* aqueous oxidation of the Si-H bond of SiH2(CH3)-H (a cluster model of hydrogen-rich SiC or SiCO) by H2O2, 3 additional explicit water molecules, 1 M etchant, single-step oxidation: DLPNO-CCSD(T)/CBS//B3LYP-D4 plus ωB97M-V/SMD solvation (remark: this method missed its lab check) Gibbs free energy of the reactant complex relative to the separated reactants at 25 °C 28.6 kJ/mol, free-energy barrier from the separated reactants for formation of the Si–O and H–O bonds with cleavage of the Si–H and O–O bonds at 25 °C 147.5 kJ/mol, ΔG$_{PC}$ relative to isolated reactants (T = 25 °C) -412.7 kJ/mol
* the aqueous cleavage of the Ge-O bond of Ge(OH)3-OGe(OH)3 (a cluster model of GeO2) by acid hydrolysis with H3O⁺, 6 further explicit waters, etchant at 1 mol/L, associative path: r²SCAN-D4/SMD//B3LYP-D4 (remark: this method missed its lab check; probably too high, as the hydronium must stay beside the bond) Gibbs free energy of the reactant complex relative to the separated reactants at 25 °C 7.0 kJ/mol, ΔG$_{TS1}$ relative to the sum of the isolated reactants (Ge–O bond making, T = 25 °C) 34.3 kJ/mol, ΔG of the first intermediate (adduct) vs. separated reactants at 25 °C 20.6 kJ/mol, relative Gibbs energy of TS2 (hydrogen transfer, 25 °C, separated reactants as zero) 26.7 kJ/mol, ΔG of the second intermediate vs. separated reactants (adduct, 25 °C) 28.7 kJ/mol, G(TS3, H transfer) − G(isolated reactants) at 25 °C 29.7 kJ/mol
* aqueous-phase Si–N bond breaking by HF in silicon nitride modeled by the SiF$_3$-NHSiH$_3$ cluster, 4 additional explicit water molecules, 1 M etchant, associative mechanism: DLPNO-CCSD(T)/CBS//B3LYP-D4 plus ωB97M-V/SMD solvation (remark: this method missed its lab check) Gibbs free energy of the reactant complex relative to the separated reactants at 25 °C 32.7 kJ/mol, ΔG at 25 °C from the separated reactants to the first transition state (Si–F bond formation with hydrogen transfer) 36.9 kJ/mol, ΔG of the first intermediate (adduct) vs. separated reactants at 25 °C 2.2 kJ/mol, relative Gibbs energy of TS2 (hydrogen transfer, 25 °C, separated reactants as zero) 5.8 kJ/mol, ΔG of the second intermediate vs. separated reactants (adduct, 25 °C) -17.7 kJ/mol, Gibbs energy ΔG of transition state 3 (silicon–oxygen bond formation) at 25 °C with respect to the reactants at infinite separation -7.8 kJ/mol
* aqueous oxidation of the Si-Si bond of SiH2-SiH2 in the ring SiH2(SiH2)5 (a cluster model of amorphous silicon) by peracetic acid, 3 additional explicit water molecules, 1 M etchant, single-step oxidation: ωB97M-V/C-PCM//B3LYP-D4 (remark: this method missed its lab check) Gibbs free energy of the reactant complex relative to the separated reactants at 25 °C 31.4 kJ/mol, relative Gibbs energy of the TS referenced to separated reactants (2 Si-O bonds formed, Si-Si bond broken, O-O bond broken, 4 H transferred, 25 °C) 128.0 kJ/mol, ΔG$_{PC}$ relative to isolated reactants (T = 25 °C) -449.6 kJ/mol
* aqueous Si(OH)$_3$-CH$_2$Si(OH)$_3$ + F⁻ reaction (Si-C cleavage, SiC or SiCO cluster model), 3 additional explicit water molecules, 1 M etchant, associative mechanism: LC-ωPBE-D3(BJ)/SMD//B3LYP-D4 (remark: this method missed its lab check) Gibbs free energy of the reactant complex relative to the separated reactants at 25 °C 14.7 kJ/mol, ΔG$_{TS1}$ relative to the sum of the isolated reactants (Si–F bond making, T = 25 °C) 46.0 kJ/mol, Gibbs energy of the addition intermediate at 25 °C measured from the isolated reactants 44.5 kJ/mol, Gibbs energy at 25 °C of the second transition state, where the Si–C bond is cleaved and hydrogen is transferred, referenced to infinitely separated reactants 146.2 kJ/mol, ΔG$_{PC}$ relative to isolated reactants (T = 25 °C) -50.3 kJ/mol
* the aqueous oxidation of the Ge-Ge bond of GeH(GeH3)2-GeH3 (a cluster model of germanium) by H2O2 with F⁻, 3 further explicit waters, etchant at 1 mol/L, its parts already together, one-step oxidation: ωB97M-V/C-PCM//B3LYP-D4 (remark: this method missed its lab check) Gibbs free energy of the reactant complex relative to the separated reactants at 25 °C 38.0 kJ/mol, G$_{TS}$ − G$_{reactants}$ (separated reactants) for making 2 Ge-O bonds, breaking Ge-Ge and O-O and transferring H, at 25 °C 158.8 kJ/mol, ΔG$_{PC}$ relative to isolated reactants (T = 25 °C) -295.7 kJ/mol
* aqueous cleavage of the Si-O bond of Si(SiH3)3-OH (a cluster model of silicon) by OH⁻, 3 additional explicit water molecules, 1 M etchant, associative mechanism: ωB97M-V/C-PCM//B3LYP-D4 (remark: this method missed its lab check) Gibbs free energy of the reactant complex relative to the separated reactants at 25 °C -22.3 kJ/mol, ΔG at 25 °C from the separated reactants to the first transition state (Si–O bond formation with hydrogen transfer) 31.3 kJ/mol, Gibbs energy of the addition intermediate at 25 °C measured from the isolated reactants 4.8 kJ/mol, Gibbs free energy change ΔG on going from the separated reactants to the second TS (Si–O scission) at 25 °C 31.6 kJ/mol, ΔG$_{PC}$ relative to isolated reactants (T = 25 °C) -18.9 kJ/mol
* the aqueous cleavage of the Si-Ge bond of Si(GeH3)(SiH3)(OH)-GeH3 (a cluster model of SiGe) by water, 3 further explicit waters, in pure water, direct path with no adduct: LC-ωPBE-D3(BJ)/SMD//B3LYP-D4 (remark: this method missed its lab check) Gibbs free energy of the reactant complex relative to the separated reactants at 25 °C 12.2 kJ/mol, Gibbs energy of the first transition state relative to the separated reactants (Si-O forms, Si-Ge breaks and 2 H transfers, 25 °C) 99.9 kJ/mol, G$_{rel}$ of the intermediate after bond scission and attachment of a new group to the center (25 °C, reference: separated reactants) 86.4 kJ/mol, Gibbs free energy change from the isolated reactants to the second transition state (involving 2 H transfers) at 25 °C 87.9 kJ/mol, ΔG$_{PC}$ relative to isolated reactants (T = 25 °C) -56.9 kJ/mol
* the aqueous cleavage of the Si-N bond of Si(NH2)(OH)2-NH2 (a cluster model of silicon nitride) by HF with H3PO4, 3 further explicit waters, etchant at 1 mol/L, its parts already together, associative path: PBE0-D3(BJ)/SMD//B3LYP-D4 (remark: this method missed its lab check) Gibbs free energy of the reactant complex relative to the separated reactants at 25 °C -19.1 kJ/mol, ΔG$_{TS1}$ relative to the sum of the isolated reactants (Si–O bond making, T = 25 °C) -3.1 kJ/mol, ΔG of the first intermediate (adduct) vs. separated reactants at 25 °C -80.2 kJ/mol, free energy of the second transition state (Si-F bond formation with 2 hydrogen transfers) with respect to the isolated reactants at 25 °C -30.9 kJ/mol, ΔG of the second intermediate vs. separated reactants (adduct, 25 °C) -98.6 kJ/mol, ΔG(TS3, Si–O cleavage) vs. separated reactants at 25 °C -41.4 kJ/mol
* H3PO4-mediated Al–O bond scission in the Al2O3 model cluster AlCl2(H2O)-OAl(OH)2(H2O) in water, with 3 extra explicit water molecules and 1 M etchant, route where the new group first attaches to the metal: ωB97M-V/SMD//B3LYP-D4 (remark: this method missed its lab check; includes the metal's uptake of water; the metal may hold too few waters; forms with a further bridge, which can be much lower, were left out) Gibbs free energy of the reactant complex relative to the separated reactants at 25 °C -44.5 kJ/mol, ΔG$_{TS1}$ relative to the sum of the isolated reactants (Al–O bond making, T = 25 °C) -21.3 kJ/mol, Gibbs energy with respect to the infinitely separated reactants of the intermediate with the bond intact and a new group other than water coordinated to the metal at 25 °C -54.9 kJ/mol, Gibbs free energy change ΔG on going from the separated reactants to the second TS (Al–O scission) at 25 °C -22.1 kJ/mol, ΔG$_{PC}$ relative to isolated reactants (T = 25 °C) -49.0 kJ/mol
* the aqueous cleavage of the Al-P bond of AlCl2(H2O)-PH2 (a cluster model of AlP) by water, 3 further explicit waters, in pure water, hydrolysis: LC-ωPBE-D3(BJ)/SMD//B3LYP-D4 (remark: this method missed its lab check; includes the metal's uptake of water; the metal may hold too few waters) Gibbs free energy of the reactant complex relative to the separated reactants at 25 °C -10.8 kJ/mol, G$_{rel}$ of the first TS (H transfer) at 25 °C, referenced to the free reactants 17.7 kJ/mol, free-energy change at 25 °C from the separated reactants to the intermediate with the bond unbroken and no new group besides water on the metal -63.5 kJ/mol, Gibbs free energy change ΔG on going from the separated reactants to the second TS (Al–P scission) at 25 °C -61.4 kJ/mol, ΔG$_{PC}$ relative to isolated reactants (T = 25 °C) -86.1 kJ/mol
* Si-Si bond cleavage in Si(SiH$_3$)$_2$(OH)-SiH$_3$ (a cluster model of silicon) by OH⁻ in aqueous solution, 2 additional explicit water molecules, 1 M etchant, associative mechanism: PBE0-D3(BJ)/SMD//B3LYP-D4 (remark: this method missed its lab check) Gibbs free energy of the reactant complex relative to the separated reactants at 25 °C -31.4 kJ/mol, ΔG at 25 °C from the separated reactants to the first transition state (Si–O bond formation with hydrogen transfer) 30.9 kJ/mol, ΔG of the first intermediate (adduct) vs. separated reactants at 25 °C 8.4 kJ/mol, Gibbs free energy of TS2 (Si–Si bond cleavage) relative to the separated reactants at 25 °C 22.6 kJ/mol, Gibbs free energy of the second intermediate (bond cleaved, new group on the central atom) relative to the separated reactants at 25 °C -0.4 kJ/mol, G(TS3, H transfer) − G(isolated reactants) at 25 °C -1.1 kJ/mol
* aqueous Ti(OH)$_3$-OTi(OH)$_3$ + F⁻ reaction (Ti–O cleavage, TiO$_2$ cluster model), 4 additional explicit waters, etchant concentration 1 mol/L, via initial coordination of the entering group to the metal: ωB97M-V/C-PCM//B3LYP-D4 (remark: this method missed its lab check; includes the metal's uptake of water; the metal may hold too few waters; forms with a further bridge, which can be much lower, were left out) Gibbs free energy of the reactant complex relative to the separated reactants at 25 °C -2.8 kJ/mol, ΔG$_{TS1}$ relative to the sum of the isolated reactants (Ti–F bond making, T = 25 °C) -10.4 kJ/mol, Gibbs energy with respect to the infinitely separated reactants of the intermediate with the bond intact and a new group other than water coordinated to the metal at 25 °C -35.5 kJ/mol, Gibbs free energy change ΔG on going from the separated reactants to the second TS (Ti–O scission) at 25 °C 5.7 kJ/mol, ΔG$_{PC}$ relative to isolated reactants (T = 25 °C) -8.5 kJ/mol
* the aqueous cleavage of the Si-Si bond of SiF3-SiH2SiH3 (a cluster model of silicon) by HF, 3 further explicit waters, etchant at 1 mol/L, associative path: ωB97M-V/C-PCM//B3LYP-D4 (remark: this method missed its lab check) Gibbs free energy of the reactant complex relative to the separated reactants at 25 °C 28.3 kJ/mol, G$_{rel}$ of the 1st TS (Si–F formation with 2-fold H transfer, 25 °C, separated reactants as reference) 33.4 kJ/mol, Gibbs energy of the addition intermediate at 25 °C measured from the isolated reactants 19.7 kJ/mol, ΔG(separated reactants → TS2) at 25 °C (H transfer with Si–Si bond breaking) 104.2 kJ/mol, ΔG$_{PC}$ relative to isolated reactants (T = 25 °C) -95.4 kJ/mol
* the aqueous cleavage of the Sc-O bond of Sc(OH)F(H2O)-OSc(OH)2(H2O) (a cluster model of Sc2O3) by water, 3 further explicit waters, in pure water, hydrolysis: r²SCAN-D4/SMD//B3LYP-D4 (remark: this method missed its lab check; includes the metal's uptake of water; the metal may hold too few waters; forms with a further bridge, which can be much lower, were left out) Gibbs free energy of the reactant complex relative to the separated reactants at 25 °C -79.1 kJ/mol, Gibbs free energy of activation for Sc–O bond cleavage at 25 °C relative to the separated reactants -45.1 kJ/mol, ΔG$_{PC}$ relative to isolated reactants (T = 25 °C) -55.9 kJ/mol
* the aqueous cleavage of the Si-N bond of Si(NHSiH3)(NH2)2-NH2 (a cluster model of silicon nitride) by water (helped by NH3), 3 further explicit waters, etchant at 1 mol/L, associative path: r²SCAN-D4/SMD//B3LYP-D4 (remark: this method missed its lab check) Gibbs free energy of the reactant complex relative to the separated reactants at 25 °C 10.9 kJ/mol, ΔG at 25 °C from the separated reactants to the first transition state (Si–O bond formation with hydrogen transfer) 49.7 kJ/mol, ΔG of the first intermediate (adduct) vs. separated reactants at 25 °C 50.1 kJ/mol, relative Gibbs energy of TS2 (hydrogen transfer, 25 °C, separated reactants as zero) 45.8 kJ/mol, ΔG of the second intermediate vs. separated reactants (adduct, 25 °C) -2.8 kJ/mol, ΔG(separated reactants → adduct IM3) at 25 °C -6.4 kJ/mol
* aqueous reaction SiF$_3$-NHSiF$_3$ + HF + H$_3$O⁺ (Si–N cleavage, silicon nitride cluster model), 3 extra explicit H2O, [preassociated etchant] = 1 M, associative mechanism: ωB97M-V/C-PCM//B3LYP-D4 (remark: this method missed its lab check) Gibbs free energy of the reactant complex relative to the separated reactants at 25 °C 38.4 kJ/mol, ΔG of the first intermediate (adduct) vs. separated reactants at 25 °C 44.3 kJ/mol, relative Gibbs energy of TS2 (hydrogen transfer, 25 °C, separated reactants as zero) 37.8 kJ/mol, ΔG of the second intermediate vs. separated reactants (adduct, 25 °C) 10.7 kJ/mol, ΔG(TS3, Si–N cleavage) vs. separated reactants at 25 °C 2.9 kJ/mol
* aqueous-phase H$_2$O$_2$/HF oxidation of the Si–Si bond in a Si(SiH$_3$)$_2$F-SiH$_3$ cluster representing silicon, 3 additional explicit water molecules, 1 M preassociated etchant, stepwise oxidation: ωB97M-V/SMD//B3LYP-D4 (remark: this method missed its lab check) Gibbs free energy of the reactant complex relative to the separated reactants at 25 °C 20.2 kJ/mol, ΔG at 25 °C from the separated reactants to the first transition state (Si–O bond formation with hydrogen transfer) 49.0 kJ/mol, Gibbs energy of the addition intermediate at 25 °C measured from the isolated reactants 48.0 kJ/mol, G(TS2) − G(separated reactants) at 25 °C (TS2: Si–O formation, Si–Si and O–O cleavage, 3 H transfers) 87.8 kJ/mol, ΔG$_{PC}$ relative to isolated reactants (T = 25 °C) -501.9 kJ/mol
* the aqueous cleavage of the Si-O bond of SiF3-OSi(NH2)3 (a cluster model of silicon oxynitride) by H3PO4, 3 further explicit waters, etchant at 1 mol/L, associative path: PBE0-D3(BJ)/SMD//B3LYP-D4 (remark: this method missed its lab check) Gibbs free energy of the reactant complex relative to the separated reactants at 25 °C -9.8 kJ/mol, ΔG of the first intermediate (adduct) vs. separated reactants at 25 °C -29.2 kJ/mol, Gibbs energy at 25 °C of the second transition state, where the silicon–oxygen bond forms, referenced to infinitely separated reactants -3.8 kJ/mol, ΔG of the second intermediate vs. separated reactants (adduct, 25 °C) -30.2 kJ/mol, relative free energy of TS3 (2 H transfers, 25 °C, isolated reactants = 0) -26.7 kJ/mol, ΔG(separated reactants → adduct IM3) at 25 °C -32.9 kJ/mol
* aqueous cleavage of the Si-O bond of SiH(SiH3)2-OH (a cluster model of silicon) by OH⁻, 3 additional explicit water molecules, 1 M etchant, associative mechanism: ωB97M-V/SMD//B3LYP-D4 (remark: this method missed its lab check) Gibbs free energy of the reactant complex relative to the separated reactants at 25 °C -13.7 kJ/mol, ΔG$_{TS1}$ relative to the sum of the isolated reactants (Si–O bond making, T = 25 °C) 34.7 kJ/mol, Gibbs energy of the addition intermediate at 25 °C measured from the isolated reactants 12.3 kJ/mol, relative Gibbs energy of TS2 (Si-O cleavage and H transfer, 25 °C, separated reactants = 0) 34.5 kJ/mol, ΔG$_{PC}$ relative to isolated reactants (T = 25 °C) -14.1 kJ/mol
* Si-Si back-bond oxidation of corner SiH-Si on an H-saturated Si10 cluster mimicking a (111) silicon face, by H$_2$O$_2$ and HCl in water, 3 extra waters included explicitly, relative to the preassociated etchant at 1 M, single-step oxidation path: ωB97M-V/C-PCM//B3LYP-D4 (remark: this method missed its lab check) Gibbs free energy of the reactant complex relative to the separated reactants at 25 °C 35.0 kJ/mol, relative Gibbs energy of the TS referenced to separated reactants (2 Si-O bonds formed, Si-Si bond broken, O-O bond broken, 2 H transferred, 25 °C) 141.5 kJ/mol, ΔG$_{PC}$ relative to isolated reactants (T = 25 °C) -441.8 kJ/mol
* aqueous-phase scission of the scandium–oxygen bond in Sc(OH)$_2$(H$_2$O)-OSc(OH)$_2$(H$_2$O) (a molecular model for Sc$_2$O$_3$) by HF, 3 additional explicit waters, etchant concentration 1 mol/L, via initial coordination of the entering group to the metal: PBE0-D3(BJ)/SMD//B3LYP-D4 (remark: this method missed its lab check; includes the metal's uptake of water; the metal may hold too few waters; forms with a further bridge, which can be much lower, were left out) Gibbs free energy of the reactant complex relative to the separated reactants at 25 °C -73.5 kJ/mol, ΔG$_{TS1}$ relative to the sum of the isolated reactants (Sc–F bond making, T = 25 °C) -47.7 kJ/mol, Gibbs energy with respect to the infinitely separated reactants of the intermediate with the bond intact and a new group other than water coordinated to the metal at 25 °C -98.7 kJ/mol, Gibbs free energy change ΔG on going from the separated reactants to the second TS (Sc–O scission) at 25 °C -65.7 kJ/mol
* Si-O bond rupture in the Si(CH$_2$CH$_2$CF$_3$)(OH)$_2$-OSiH$_3$ model cluster by OH⁻(aq), representing a low-k film or a silane monolayer, 3 additional explicit water molecules, 1 M etchant, associative mechanism: ωB97M-V/C-PCM//B3LYP-D4 (remark: this method missed its lab check) Gibbs free energy of the reactant complex relative to the separated reactants at 25 °C -9.4 kJ/mol, ΔG$_{TS1}$ relative to the sum of the isolated reactants (Si–O bond making, T = 25 °C) 39.8 kJ/mol, Gibbs energy of the addition intermediate at 25 °C measured from the isolated reactants 19.0 kJ/mol, Gibbs free energy change ΔG on going from the separated reactants to the second TS (Si–O scission) at 25 °C 34.1 kJ/mol, ΔG$_{PC}$ relative to isolated reactants (T = 25 °C) -16.7 kJ/mol
* aqueous cleavage of the Si-O bond of SiF-O at a corner of the prism Si$_6$O$_9$, on the edge between its two triangles, whose other corners bear H (a cluster model of SiO$_2$) by HF, 3 additional explicit water molecules, 1 M etchant, associative mechanism: PBE0-D3(BJ)/SMD//B3LYP-D4 (remark: this method missed its lab check) Gibbs free energy of the reactant complex relative to the separated reactants at 25 °C 26.4 kJ/mol, ΔG at 25 °C from the separated reactants to the first transition state (Si–F bond formation with hydrogen transfer) 48.6 kJ/mol, ΔG of the first intermediate (adduct) vs. separated reactants at 25 °C 30.0 kJ/mol, Gibbs energy at 25 °C of the second transition state, where the silicon–oxygen bond forms, referenced to infinitely separated reactants 55.6 kJ/mol, ΔG of the second intermediate vs. separated reactants (adduct, 25 °C) 56.0 kJ/mol, ΔG(separated reactants → adduct IM3) at 25 °C 49.8 kJ/mol
* aqueous-phase scission of the gallium–arsenic bond in Ga(OH)$_2$(H$_2$O)-AsH$_2$ (a molecular model for GaAs) by H$_3$PO$_4$, 6 additional explicit waters, etchant concentration 1 mol/L, via initial coordination of the entering group to the metal: r²SCAN-D4/SMD//B3LYP-D4 (remark: this method missed its lab check; includes the metal's uptake of water; the metal may hold too few waters) Gibbs free energy of the reactant complex relative to the separated reactants at 25 °C -28.5 kJ/mol, ΔG$_{TS1}$ relative to the sum of the isolated reactants (Ga–O bond making, T = 25 °C) 1.0 kJ/mol, free energy of intermediate 1 (bond not yet cleaved, new ligand other than water bound to the metal) at 25 °C with respect to the separated reactants -43.6 kJ/mol, relative Gibbs energy of TS2 (hydrogen transfer, 25 °C, separated reactants as zero) 23.4 kJ/mol, G(INT2) − G(separated reactants) at 25 °C (bond intact, new non-aqua ligand on the metal) -11.7 kJ/mol, ΔG$_{PC}$ relative to isolated reactants (T = 25 °C) -29.6 kJ/mol
* aqueous oxidation of the Si-B bond of SiH2(OH)-BH3⁻ (a cluster model of boron-doped silicon) by H2O2 with HF, 3 extra waters included explicitly, relative to the preassociated etchant at 1 M, single-step oxidation path: ωB97M-V/SMD//B3LYP-D4 (remark: this method missed its lab check) Gibbs free energy of the reactant complex relative to the separated reactants at 25 °C 14.3 kJ/mol, ΔG$_{PC}$ relative to isolated reactants (T = 25 °C) -474.6 kJ/mol
* the aqueous cleavage of the In-N bond of InCl2(H2O)-NHIn(OH)2(H2O) (a cluster model of InN) by F⁻, 3 further explicit waters, etchant at 1 mol/L, a path on which the metal first binds the new group: r²SCAN-D4/SMD//B3LYP-D4 (remark: this method missed its lab check; includes the metal's uptake of water; the metal may hold too few waters; forms with a further bridge, which can be much lower, were left out) Gibbs free energy of the reactant complex relative to the separated reactants at 25 °C -40.5 kJ/mol, ΔG$_{TS1}$ relative to the sum of the isolated reactants (In–F bond making, T = 25 °C) -10.4 kJ/mol, Gibbs energy with respect to the infinitely separated reactants of the intermediate with the bond intact and a new group other than water coordinated to the metal at 25 °C -47.8 kJ/mol, Gibbs free energy change ΔG on going from the separated reactants to the second TS (In–N scission) at 25 °C 19.9 kJ/mol, ΔG$_{PC}$ relative to isolated reactants (T = 25 °C) -60.1 kJ/mol
* aqueous-phase oxidation by H$_2$O$_2$ of the Si-H bond in silicon modeled as a Si(SiH$_3$)$_3$-H cluster, 6 additional explicit water molecules, 1 M etchant, single-step oxidation: LC-ωPBE-D3(BJ)/SMD//B3LYP-D4 (remark: this method missed its lab check) Gibbs free energy of the reactant complex relative to the separated reactants at 25 °C 31.8 kJ/mol, free-energy barrier from the separated reactants for formation of the Si–O and H–O bonds with cleavage of the Si–H and O–O bonds at 25 °C 167.2 kJ/mol, ΔG$_{PC}$ relative to isolated reactants (T = 25 °C) -371.9 kJ/mol
* aqueous cleavage of the Si-O bond of SiF-O at a corner of the cube Si8O12, whose other corners bear H (a cluster model of SiO2) by HF2⁻, 3 additional explicit water molecules, 1 M etchant, associative mechanism: PBE0-D3(BJ)/SMD//B3LYP-D4 (remark: this method missed its lab check) Gibbs free energy of the reactant complex relative to the separated reactants at 25 °C 33.2 kJ/mol, ΔG$_{TS1}$ relative to the sum of the isolated reactants (Si–F bond making, T = 25 °C) 52.1 kJ/mol, ΔG of the first intermediate (adduct) vs. separated reactants at 25 °C 34.7 kJ/mol, Gibbs energy change from the separated reactants to transition state 2 (formation of the Si–F bond accompanied by hydrogen transfer) at 25 °C 58.6 kJ/mol, ΔG of the second intermediate vs. separated reactants (adduct, 25 °C) 47.7 kJ/mol, ΔG(separated reactants → adduct IM3) at 25 °C 36.0 kJ/mol
* aqueous cleavage of the Si-O bond of Si(OH)-O at a corner of the cube Si8O12, whose other corners bear H (a cluster model of SiO2) by HF, 3 additional explicit water molecules, 1 M etchant, associative mechanism: ωB97M-V/C-PCM//B3LYP-D4 (remark: this method missed its lab check) Gibbs free energy of the reactant complex relative to the separated reactants at 25 °C 27.6 kJ/mol, ΔG at 25 °C from the separated reactants to the first transition state (Si–F bond formation with hydrogen transfer) 76.7 kJ/mol, Gibbs energy of the addition intermediate at 25 °C measured from the isolated reactants 68.0 kJ/mol, free energy of the second transition state (Si–O bond breaking and 2 hydrogen transfers) with respect to the isolated reactants at 25 °C 67.7 kJ/mol, ΔG$_{PC}$ relative to isolated reactants (T = 25 °C) 10.3 kJ/mol
* aqueous cleavage of the Ti-N bond of Ti(OH)3-NHTi(OH)3 (a cluster model of the oxidised surface of a nitride of Ti) by acetic acid, 3 additional explicit waters, etchant concentration 1 mol/L, via initial coordination of the entering group to the metal: LC-ωPBE-D3(BJ)/SMD//B3LYP-D4 (remark: this method missed its lab check; includes the metal's uptake of water; the metal may hold too few waters; forms with a further bridge, which can be much lower, were left out) Gibbs free energy of the reactant complex relative to the separated reactants at 25 °C -37.7 kJ/mol, ΔG$_{TS1}$ relative to the sum of the isolated reactants (Ti–O bond making, T = 25 °C) -13.6 kJ/mol, Gibbs energy with respect to the infinitely separated reactants of the intermediate with the bond intact and a new group other than water coordinated to the metal at 25 °C -44.1 kJ/mol, ΔG$_{PC}$ relative to isolated reactants (T = 25 °C) -92.3 kJ/mol
* reaction of SiH(GeH$_3$)(OH)–GeH$_3$ (model compound for SiGe) with HF and the H$_3$O⁺ ion that cleaves the Si–Ge linkage in water, 3 extra explicit H2O, [preassociated etchant] = 1 M, associative mechanism: ωB97M-V/SMD//B3LYP-D4 (remark: this method missed its lab check) Gibbs free energy of the reactant complex relative to the separated reactants at 25 °C 21.1 kJ/mol, G$_{rel}$ of the 1st TS (Si–F formation with 2-fold H transfer, 25 °C, separated reactants as reference) 41.0 kJ/mol, Gibbs energy of the addition intermediate at 25 °C measured from the isolated reactants 15.0 kJ/mol, free energy of the second transition state (Si–Ge bond breaking and 2 hydrogen transfers) with respect to the isolated reactants at 25 °C 90.5 kJ/mol, ΔG$_{PC}$ relative to isolated reactants (T = 25 °C) -88.9 kJ/mol